DFT results

* AlCo₃Ti₂ (space group Cmmm): DFT-PBEsol volume 12.3 Å^3/atom
* Al₂CoCu₂PtZr₂ (space group P4̄m2): hybrid DFT (HSE06) volume 15.1 Å^3/atom
* Al₄CdIn₂La (space group P4/mmm), uniaxial [110] strain of -1.5%: DFT-PBEsol volume 22.6 Å^3/atom
* Cu₂Hf₅Pt₂Zr₃ (space group Cm), P = 4.5 GPa: PET-MAD-S 1.6 (machine-learned potential) volume 18.5 Å^3/atom